When Rb2TbYS4 (P2/m) is calculated with r2SCAN+rVV10, the valence-band separation E<sub>v1</sub> − E<sub>v2</sub> is 0.00 eV.
We ran r2SCAN+rVV10 on CSO<sub>3</sub>ClF<sub>3</sub> (P2<sub>1</sub>/c) and found that its electron effective mass along [101] is 0.74 m₀ and its electron effective mass along [10−1] is 14 m₀.
We ran r2SCAN+rVV10 on CsAgNpS3 (Cmcm) and found that its number of 5p electrons per cesium atom in filled states is 6.0, its occupied Cs 5p band centre relative to the VBM is -8.02 eV, its number of 4d electrons per silver atom in filled states is 9.7, its occupied Ag 4d band centre relative to the VBM is -3.87 eV, its number of 6d electrons per neptunium atom in filled states is 2.4 and its number of 5f electrons per neptunium atom in filled states is 4.0.
We ran r²SCAN on YSc<sub>2</sub>Cu<sub>3</sub> (P4/mmm) and found that its spectral width of the hyperbolic regime is 0.00 eV and its interband ε<sub>2</sub> averaged over 800–2500 nm is 30.